Computed values

Compound	System	Functional	Remark	Core-level O 1s binding-energy shift (relative to the same atom without the defect) [eV]	Initial-state part of the O 1s shift (relative to the same atom without the defect) [eV]	Final-state (screening) part of the O 1s shift (relative to the same atom without the defect) [eV]
amorphous InGaZnO4 capped with amorphous HfO2	O atom (bonded to 3 Hf at 2.03 to 2.24 Å; 2.5 Å from the defect's centre; 3.3 Å into the amorphous HfO2 from the interface) at an O vacancy (charge 0; 1.9 Å into the amorphous HfO2 from the interface) in a stack	PBEsol ΔSCF on HSE06 geometries	atoms' shifts narrowly missed their lab check; one small model of the interface; includes a wider rearrangement of the stack; atoms move off their sites; the carrier is trapped on other atoms nearby	0.39	0.43	-0.04